Simulation summary

## ordered In<sub>0.4</sub>Ga<sub>0.6</sub>N (space group R-3m, rhombohedral)
PBEsol results
density: 7.916 g/cm³
mean distance to the nearest neighbour: 2.184 Å
lattice constant a: 3.108 Å
lattice constant c: 38.27 Å
mean distance from the Ga site to its 6 nearest neighbours: 2.154 Å